Calculated properties

compound, space group, functional, result
VMo2O6, No. 136, harmonic phonons in HSE06 (with PBEsol+U's Born charges), "average phonon frequency (HSE06) 392 cm⁻¹; HSE06 zero-point energy 72.8 meV per atom; lowest phonon frequency at cell-doubling wavevectors (HSE06, negative if imaginary) 67 cm⁻¹; phonon ω_max (HSE06) 873 cm⁻¹; one-dimensional root-mean-square displacement of oxygen at 0 K (HSE06) 0.0531 Å; HSE06 mean force constant of O 228 N/m"
ordered InAs0.5P0.5, No. 115, harmonic phonons in HSE06 (as a correction to r2SCAN's), average phonon frequency (HSE06) 177 cm⁻¹; HSE06 zero-point energy 32.9 meV per atom; minimum HSE06 phonon frequency at q-points that double the primitive cell (imaginary shown as negative) 48.5 cm⁻¹; phonon ω_max (HSE06) 328 cm⁻¹
calcite-type GaBO3, R-3c, harmonic phonons in HSE06 (as a correction to r2SCAN's), "average phonon frequency (HSE06) 565 cm⁻¹; HSE06 zero-point energy 105.1 meV per atom; lowest phonon frequency at cell-doubling wavevectors (HSE06, negative if imaginary) 143 cm⁻¹; highest phonon frequency calculated with HSE06 1439 cm⁻¹"
ordered ZnGe0.5Si0.5N2, No. 4, harmonic phonons in HSE06 (as a correction to r2SCAN's), "average phonon frequency (HSE06) 462.7 cm⁻¹; HSE06 zero-point energy 86.1 meV per atom; lowest phonon frequency at cell-doubling wavevectors (HSE06, negative if imaginary) 103 cm⁻¹; highest phonon frequency calculated with HSE06 961 cm⁻¹"